[LAK on r²SCAN geometries] amorphous InGaZnO4 (a-InGaZnO4), O atom (bonded to 3 In; 3.11 Å from the defect) (the higher in coupling of 2 such) at an O vacancy holding one H (charge -1; as H on metal; the missing O was bonded to 1 In, 1 Ga and 1 Zn; nearest metals In at 1.5 Å, Ga at 1.6 Å, Ga at 2.6 Å, Ga at 3.5 Å and Ga at 3.6 Å) (remark: such values missed their lab check; a learned potential made the glass; the structure isn't a minimum in HSE06; metals trap two of the electrons, and in HSE06 such forms are almost never as stable as charge +1): ¹⁷O QCC (C_Q) = 4.66 MHz